DFT results

crystal, space group, case, theory, remark, result
LaNi4Ga6, P-6m2, -, HSE06, -, cell volume per atom 15 Å³/atom
Hf3Ir2CuAl3, P31m, "Au incorporated on the Ir sublattice (Au_Ir), 1 in 6", BEEF-vdW, -, substitution energy E_sub 1.2 eV
CaPtSi, P213, "(001) facet, 9.5 Å film", r2SCAN+SOC, -, mean density of states in a window of roughly ±0.2 eV centred on EF 0.538 states/eV per atom
K2SrSnBr6, R3, "Ga incorporated on the Sn sublattice (Ga_Sn), 1 in 4", r2SCAN+rVV10, -, total spin magnetic moment of the cell 1 μ_B; largest on-site spin moment 0.389 μ_B
Nb8RuIr3Co12, R-3m, -, SevenNet-l3i5 (machine-learned potential), -, VRH shear modulus G 65.99 GPa; Young's modulus (Voigt–Reuss–Hill average) 181.8 GPa; elastic stiffness coefficient c11 340.1 GPa; elastic stiffness coefficient c12 197.3 GPa; elastic stiffness coefficient c13 196.2 GPa; elastic stiffness coefficient c33 363.4 GPa
BaScAsO5, C2/c, "neutral vacant Ba site (Vac_Ba), 32-atom cell", PBEsol, -, total spin magnetic moment of the cell 2 μ_B; largest on-site spin moment 0.561 μ_B
Mg3AuZn2, P4/mmm, "(110) surface, 7.0 Å film", PBEsol, "doubtful: the cells may differ in a second way, such as a distortion that only some of them made, so their differences needn't come from the stated change", electron work function 4.1 eV
Fe3Co4, -, "(001)-oriented film, about 10 Å thick ({100} on the underlying cubic axes), with Pd for the outermost Co", vdW-DF-cx+SOC, -, mean density of states in a window of roughly ±0.2 eV centred on EF 0.773 states/eV per atom; largest on-site spin moment 2.872 μ_B; maximum on-site orbital magnetic moment (absolute value) 0.071 μ_B
BaAg2Te2, Pnma, "(010) facet, 6.9 Å film", PBEsol, -, mean nearest-neighbor separation 2.833 angstrom; film thickness measured between the outermost atomic centers 5.396 angstrom; shortest interatomic contact 2.689 angstrom
ZnMnSiO5, P-1, -, PBEsol, not the ground state, largest on-site spin moment 2.525 μ_B
V3Te2, I4/mmm, "free-standing 2D crystal, 3 layers", MS-PBEl, -, mean density of states in a window of roughly ±0.2 eV centred on EF 0.708 states/eV per atom
ZnCdGe2P2As2, C2, -, HSE06, -, formation energy -0.2 eV atom⁻¹